Simulation summary

freestanding ZrO2 membrane with (-111) faces and 6 cation layers, derived from the monoclinic P21/c polymorph, 2×1 lateral cell (89 Å²), no adsorbates, 1 substitutional Si at Zr sites, dopants in the subsurface cation layer; r²SCAN on r²SCAN+rVV10 geometries (remark: not checked against measurements); Si incorporation energy with uptake of α-cristobalite SiO2 and release of monoclinic ZrO2 2.119 eV per Si; Δ(E_vac,near − E_vac,far) on doping (faces near to and far from the dopants) -0.06 eV